{"formula": "CO2/h-BN (single molecule, free-standing monolayer, vacancy of one N and its three neighbours, 6 rim atoms replaced by O)", "xc": "rev-vdW-DF2 on r²SCAN+rVV10 geometries", "remark": "r2SCAN+rVV10 missed its lab check on the few such cases measured; partly strain, at r2SCAN+rVV10's lattice constant", "energy at the top of the permeation barrier, measured from the gas-phase level [eV]": 0.48, "ΔE‡ for passage through the sheet from the physisorption well [eV]": 0.69, "maximum energy along the penetration path relative to the in-pore well [eV]": 0.32}
{"formula": "lone N2 molecule on substrate-free graphene with a C6 ring vacancy whose 6 perimeter carbon sites are occupied by oxygen", "xc": "RPBE-D3(0) on r²SCAN+rVV10 geometries", "remark": "r2SCAN+rVV10 missed its lab check on the few such cases measured; partly strain, at r2SCAN+rVV10's lattice constant", "energy at the top of the permeation barrier, measured from the gas-phase level [eV]": 0.239, "ΔE‡ for passage through the sheet from the physisorption well [eV]": 0.367}